Simulation summary

Within r²SCAN+rVV10, diphosphorus trisulfide (001) in P21, #4 is found to have an ionization energy of 6.01 eV.
Within r²SCAN, SnLiS (100) in C2/m, #12 is found to have an ionization energy of 3.92 eV.
Within r²SCAN, aluminum perrhenate (100) in Ia-3, #206 is found to have an ionization energy of 7.16 eV.
Within r²SCAN, the (11-20) surface of Cd4Te3S in P3m1 is found to have an ionization energy of 5.63 eV.
Cu2SiTe3 (001) in P42/mnm, #136 was studied in r²SCAN, where its ionization energy equals 4.66 eV.
Within r²SCAN, the (110) surface of SrAcGaTiO6 in F-43m is found to have an ionization energy of 6.33 eV.
Within r²SCAN, the (01-18) surface of Tl2BiInSe4 in R-3m is found to have an ionization energy of 4.59 eV.
Within r²SCAN, thortveitite-type scandium disilicate (110) is found to have an ionization energy of 7.48 eV.
The (0001) surface of NaNiVO4 in R-3 was studied in r²SCAN, where its ionization energy equals 5.16 eV.
Within r²SCAN, the (100) surface of pyrite-type MgTe2 in Pa-3 is found to have an ionization energy of 5.28 eV.
Within r²SCAN, GaZnGeN3 (101) in C2221, #20 is found to have an ionization energy of 5.92 eV.
ScAgSe2 (101) in I41/amd, #141 was studied in r²SCAN, where its ionization energy equals 4.82 eV.
barium calcium tungstate (100) in I4/m, #87 was studied in r²SCAN+U, where its ionization energy equals 5.34 eV.
AgSr2Sb (111) in Fm-3m, #225 was studied in r²SCAN+rVV10, where its ionization energy equals 2.69 eV.
The (100) surface of AcAs in Fm-3m was studied in r²SCAN+rVV10, where its ionization energy equals 3.74 eV.
Within r²SCAN, BiAlGaInSb2 (11-20) in P3m1, #156 is found to have an ionization energy of 4.67 eV.